DFT results

r2SCAN+rVV10 gives Cs3Rb2US6 (space group C2/m) an occupied U 5f band center relative to the Fermi level of -0.90 eV, an electron occupation of the 3p subshell per sulfur atom of 4.7 and an occupied S 3p band center relative to the Fermi level of -1.23 eV.
r2SCAN+rVV10 predicts that Na3Cr2ZrTe6 (space group C2/m, #12) has an occupied Te 5p band center relative to the Fermi level of -3.20 eV.
r2SCAN+rVV10 gives Ba2InTeSe5 (space group Cmc21) an occupied Te 5s band center relative to the Fermi level of -11.90 eV, an electron occupation of the 5p subshell per tellurium atom of 3.5, an electron occupation of the 4p subshell per selenium atom of 4.9 and an occupied Se 4p band center relative to the Fermi level of -2.71 eV.
r2SCAN meta-GGA gives La2NiCu3As4 (space group P-4m2, #115) an occupied Cu 3d band center relative to the Fermi level of -3.67 eV, an electron occupation of the 4s subshell per arsenic atom of 1.6, an occupied As 4s band center relative to the Fermi level of -11.56 eV, an electron occupation of the 4p subshell per arsenic atom of 3.8 and an occupied As 4p band center relative to the Fermi level of -3.92 eV.